Simulation summary

We ran PET-OMat-S (machine-learned potential) on PtGe3SSe3 (Cm, No. 8) and found that its enthalpy of formation is -0.21 eV atom⁻¹.

We ran HLE17 on C8H6S2 (P21/c) (-0.75% uniaxial strain along [001]) and found that its harmonic mean of the directional hole effective masses is 7.537 m₀.